{"compound": "LiBa2Sr2BiTe3(21-30) surface", "space_group": "P63/mmc, #194", "method": "r2SCAN+rVV10", "surface energy [J/m2]": 0.67}